Calculated properties

* KSr2NpBr8 (space group P2/m, monoclinic): r²SCAN+U net magnetization 0.10 T